| crystal | space group | functional | V/N [Å3/atom] |
|---|---|---|---|
| Li2PdCu | Fm-3m | GGA-PBEsol | 12 |
| La2H5 | P4/mmm | r2SCAN meta-GGA | 13 |
| PbGeBr2Cl2 | P1 | rev-vdW-DF2 | 31 |
| Ti6C3O4 | C2/m | r²SCAN+rVV10 | 10 |